DFT results

ThLa<sub>3</sub>O<sub>5</sub>N in Pm | HSE | formation energy: -3.21 eV/atom